Calculated properties

vdW-DF-C09 gives Co1 Cr1 Mn2 in Fm-3m, No. 225 (remark: doubtful) a N(E) within ~0.2 eV of EF of 0.431 states/eV per atom, an average Fermi velocity of 2.757 10⁵ m/s, a spin polarization near EF of 52.27 % and a maximum local spin moment of 2.921 μ_B.
r2SCAN meta-GGA gives Ge2 Nb1 Si2 W1 in C2/m, No. 12 a N(E) within ~0.2 eV of EF of 0.244 states/eV per atom.
HSE06 hybrid DFT gives U2 W1 in I4/mmm, No. 139 a N(E) within ~0.2 eV of EF of 1.486 states/eV per atom and an average Fermi velocity of 3.217 10⁵ m/s.
DFT (PBEsol) gives molybdenum iron boride in P4/mbm, No. 127 (+2.4% equibiaxial strain in (110), other strain components zero) a N(E) within ~0.2 eV of EF of 0.564 states/eV per atom, a spin polarization near EF of -31.94 %, a maximum local spin moment of 1.713 μ_B, a total energy per atom referenced to zero strain of 25.79 meV atom⁻¹ and a mean biaxial stress (tension positive) of 15.96 GPa.
DFT (PBEsol) gives L12 Ti3Au a N(E) within ~0.2 eV of EF of 1.584 states/eV per atom and an average Fermi velocity of 1.878 10⁵ m/s.
DFT-LDA predicts that FeCoB2 in Amm2 (+1% biaxial strain in the (100) plane) has a N(E) within ~0.2 eV of EF of 0.663 states/eV per atom, an average Fermi velocity of 2.078 10⁵ m/s, a spin polarization near EF of -37.35 % and a maximum local spin moment of 1.088 μ_B.
HSE06 hybrid DFT gives La2AgPb in Fm-3m a N(E) within ~0.2 eV of EF of 0.799 states/eV per atom, an average Fermi velocity of 2.776 10⁵ m/s, a polycrystalline shear modulus in the Voigt-Reuss-Hill approximation of 19.03 GPa, an E_Hill of 51.00 GPa, a second-order elastic constant C11 of 69.30 GPa and a second-order elastic constant C12 of 45.11 GPa.
LDA+SOC predicts that fluorite-type PtSn2 in Fm-3m, No. 225 (+0.75% (111) biaxial strain) has a N(E) within ~0.2 eV of EF of 0.380 states/eV per atom and an average Fermi velocity of 8.087 10⁵ m/s.
SG4 gives Ga2 Ge1 Rh2 in P-3m1, No. 164 (remark: doubtful: the average over energy may be far from the value at the Fermi level itself, and can even change the other way) a N(E) within ~0.2 eV of EF of 0.514 states/eV per atom.
WC predicts that Co2 Mo2 W1 in I4mm, No. 107 has a N(E) within ~0.2 eV of EF of 1.014 states/eV per atom, a spin polarization near EF of -58.71 % and a maximum local spin moment of 0.989 μ_B.
r2SCAN meta-GGA predicts that Tl1 Y1 Zn2 in Cmcm, No. 63 has a N(E) within ~0.2 eV of EF of 0.338 states/eV per atom.
r2SCAN meta-GGA gives TiPd2NiGe2 in P-4m2 a N(E) within ~0.2 eV of EF of 1.038 states/eV per atom.
DFT-LDA predicts that Bi1 O6 Rb1 V2 in I-42m, No. 121 has a N(E) within ~0.2 eV of EF of 0.423 states/eV per atom, a spin polarization near EF of 0.82 % and a maximum local spin moment of 0.324 μ_B.
r²SCAN+SOC predicts that Ce1 In1 Pt4 in F-43m, No. 216 (+2% equibiaxial strain in (001), other strain components zero) (remark: doubtful: the average over energy may be far from the value at the Fermi level itself, and can even change the other way) has a N(E) within ~0.2 eV of EF of 0.981 states/eV per atom.
optPBE-vdW gives Bi2 Cs1 In4 Li1 in P3m1, No. 156 a N(E) within ~0.2 eV of EF of 0.373 states/eV per atom.
r2SCAN meta-GGA predicts that Co3 Pd2 Pt3 in P3m1, No. 156 has a N(E) within ~0.2 eV of EF of 0.904 states/eV per atom, a spin polarization near EF of -62.99 % and a maximum local spin moment of 2.164 μ_B.